{"formula": "clean m-HfO2(-111)", "case": "surface Hf atom (bonded to 6 O and H, and to C of the adsorbate; 1.5 Å below the adsorbate-free surface's top heavy atom) beside intact adsorbed Hf(NEtMe)4, areal coverage of 0.76 per square nanometer", "xc": "r2SCAN+rVV10", "minimum bond distance r_min(Hf–O) [Å]": 2.06, "length of the longest hafnium–oxygen bond [Å]": 2.14, "bond length d(Hf-H) [Å]": 2.24, "d(Hf–C_ads) [Å]": 2.88}